| compound | symmetry | case | method | atomic volume [Å3/atom] |
|---|---|---|---|---|
| CuGe₂As₃ | Cc | at 0.5 GPa | MACE-MPA-0 (machine-learned potential) | 22.3 |